Calculated properties

Crystal  Symmetry  System  Method  Result
NbPt2  Immm  -  r2SCAN meta-GGA  current spin polarization P (majority minus minority) 0.00 %; lowest Drude plasma frequency in any crystal direction 3.78 eV; plasma frequency maximized over polarization directions 8.42 eV; ρλ product 8.7 10⁻¹⁶ Ω m²; ρλ along the best axis 5.0 10⁻¹⁶ Ω m²; product of bulk resistivity and mean free path along the least favourable axis 23.8 10⁻¹⁶ Ω m²
lithium ditungstate  P-1  -  r2SCAN meta-GGA  mass density 6.03 g/cm^3; energy above the lowest-energy combination of other phases -3 meV/atom; cohesive energy of the solid 5.93 eV/atom
Cd2SiO4  Imma  -  r2SCAN meta-GGA  BTE-calculated LTC along the a axis at room temperature using r2SCAN 4.83 W m⁻¹ K⁻¹; BTE-calculated b-direction phonon thermal conductivity κph at room temperature in r2SCAN 3.93 W m⁻¹ K⁻¹; c-axis lattice thermal conductivity at room temperature from the Boltzmann transport equation with r2SCAN 3.20 W m⁻¹ K⁻¹; Λ at κ_cum/κL = 0.5 (r2SCAN phonon BTE, 300 K) 34.8 nm; isotropic average of the lattice thermal conductivity tensor at room temperature without isotopic disorder (phonon Boltzmann equation, r2SCAN meta-GGA) 4.02 W m⁻¹ K⁻¹; 4ph scattering rate Γ_4ph normalised by the total rate for heat-carrying modes at room temperature (BTE with r2SCAN force constants) 8.6 %
La4BiSe3  Pmmm  -  r2SCAN meta-GGA  average volume per atom 30.6 Å³/atom
Cu4MnS4  I-42m  -  r2SCAN meta-GGA  ΔEf -0.45 eV/atom
GaAlTe2  P-6m2  -  r2SCAN meta-GGA  total magnetic moment per atom 0.00 Bohr magnetons per atom
Ca3Ni3Al  Cmcm  -  r2SCAN meta-GGA  ΔEf -0.23 eV/atom
Sc5Co2  C2/c  (30-1) surface plane, spin-restricted  r2SCAN meta-GGA  work function 3.12 eV
MgNiP  Pnma  (100) surface plane, spin-restricted  r2SCAN meta-GGA  surface energy 1.16 J m⁻²
MgIn2GeN4  I-42m  temperature: 900  r2SCAN+rVV10  c-axis lattice thermal conductivity at 900 K from the Boltzmann transport equation with r2SCAN 15.72 W m⁻¹ K⁻¹
LaZnGa3  I4mm  spin-orbit: if heavy  linear response in r2SCAN  λep 0.33
LuZnAsO  P4/nmm  -  r2SCAN meta-GGA  average volume per atom 16.6 Å³/atom
Ti5Sn2  C2/m  -  r2SCAN meta-GGA  average volume per atom 18.2 Å³/atom
UHf4N6  Cmcm  -  r2SCAN meta-GGA  bandwidth of hyperbolic dispersion 0.00 eV; C* 21; CIE 1976 lightness (L*) 53; a* 19; b* value 8.1; smallest principal value of ħω_p 1.68 eV
YMoN3  C2/c  -  G0W0 with spin-orbit coupling  theoretical band gap 3.08 eV
LiHfON  P4/mmm  -  r2SCAN meta-GGA  B0 219 GPa
MgTc  Pm-3m  -  r2SCAN+rVV10  modulus of elasticity in shear 51 GPa; modulus of elasticity 132 GPa
Ti2NbAl5  I4/mmm  -  r2SCAN meta-GGA  B0 127 GPa
In2Pb3Bi2  Pnnm  -  r2SCAN+rVV10, with independent particles  imaginary part of the film's refractive index at 193 nm 1.86; optical constant n of the film at a wavelength of 193 nm 0.53; thickness for OD 3 at 193 nm 63 nm
Nb5SiB2 T2 phase  -  (001) surface plane  r2SCAN meta-GGA  work function 4.49 eV
Mn6AlGe  C2/m  -  r2SCAN meta-GGA  average volume per atom 14.1 Å³/atom
SrAsBr  P4/nmm  -  r2SCAN+rVV10  average volume per atom 26.4 Å³/atom
GaAl3As4  P-43m  -  r2SCAN+rVV10  mass density 4.13 g/cm^3; energy above the lowest-energy combination of other phases 3 meV/atom; cohesive energy of the solid 3.88 eV/atom
Nd3N2  P-3m1  -  r2SCAN meta-GGA  ΔEf -1.27 eV/atom
orthorhombic silver indium sulfide  -  (010) surface plane  r2SCAN meta-GGA  surface energy 0.42 J m⁻²
triclinic La2W2O9  -  -  HSE06 hybrid DFT  HSE06 BTE lattice thermal conductivity κL in the best-conducting direction at room temperature 2.51 W m⁻¹ K⁻¹
K3BP2  C2/c  -  r2SCAN meta-GGA  maximum directional lattice thermal conductivity at room temperature from the Boltzmann transport equation with r2SCAN 1.18 W m⁻¹ K⁻¹
monoclinic barium bismuthate  C2/m  (201) surface plane  r2SCAN+rVV10  surface energy 0.79 J m⁻²
Ti3Pd4Zn4  C2/m  -  r2SCAN meta-GGA  mass density 8.20 g/cm^3; energy above the lowest-energy combination of other phases 162 meV/atom; cohesive energy of the solid 3.68 eV/atom; DOS at EF 0.40 per eV per atom
palmierite-type Ba3Nb2O8  R-3m  -  r2SCAN meta-GGA  B0 74 GPa
CdGaAsS  Pca21  temperature: 300  r2SCAN meta-GGA  maximum directional lattice thermal conductivity at room temperature from the Boltzmann transport equation with r2SCAN 8.96 W m⁻¹ K⁻¹; isotropic average of the lattice thermal conductivity tensor at room temperature without isotopic disorder (phonon Boltzmann equation, r2SCAN meta-GGA) 8.52 W m⁻¹ K⁻¹; 4ph scattering rate Γ_4ph normalised by the total rate for heat-carrying modes at room temperature (BTE with r2SCAN force constants) 12.0 %; Λ at κ_cum/κL = 0.5 (r2SCAN phonon BTE, 300 K) 234.7 nm; BTE-calculated LTC along the a axis at room temperature using r2SCAN 8.75 W m⁻¹ K⁻¹; BTE-calculated b-direction phonon thermal conductivity κph at room temperature in r2SCAN 7.42 W m⁻¹ K⁻¹
LaHg2  P6/mmm  (10-12) surface plane  r2SCAN meta-GGA  work function 3.11 eV